Simulation summary

Formula & Symmetry & Case & Functional & Remark & Result \\
\hline
hexagonal Ti$_4$InSiN$_2$ & No. 187 & - & optB88-vdW & - & theoretical band gap 0.00 eV \\
rhombohedral SrLa$_2$SnO$_6$ & No. 148 & - & PBEsol+D3 & - & V/N 15.4 Å3/atom \\
trigonal Ca$_2$CN$_2$H$_2$ & No. 164 & - & r²SCAN & - & elastic modulus C$_{13}$ 39.09 GPa; elastic modulus C$_{33}$ 133.4 GPa; elastic modulus C$_{44}$ 6.82 GPa; Poisson's ratio (Voigt–Reuss–Hill average) 0.361; polycrystalline P-wave velocity 6.346 km s⁻¹; shear sound speed (polycrystalline) 2.955 km s⁻¹ \\
double perovskite NaLa$_2$TaO$_6$ & - & +3% shear strain between [010] and [001] & HSE & - & theoretical E$_g$ (direct) 5.856 eV; strain-induced change in total energy 2.586 meV atom⁻¹; shear component of the stress tensor 1.969 GPa \\
γ''-NbNi3 & I4/mmm & - & GGA-PBEsol & - & electronic density of states near the Fermi level (within about 0.2 eV) 0.413 states/eV per atom; average band velocity magnitude at E$_F$ 4.066 10⁵ m/s \\
rhombohedral CsTaH$_6$ & No. 148 & - & r²SCAN & doubtful & average electron effective mass 5.37 m0 \\
MgHf2Ni4Al & P-3m1 & - & MACE-MPA-0 (machine-learned potential) & - & heat of formation -0.50 eV/atom \\
monoclinic Al$_3$PSeS$_2$ & No. 8 & - & r2SCAN+rVV10 & - & V/N 23.1 Å3/atom \\